DFT results

r2SCAN meta-GGA run on nickel boride (Ni4B3) (P21/c), (201) surface plane, NM calculation finished: E_surf = 2.2 J/m²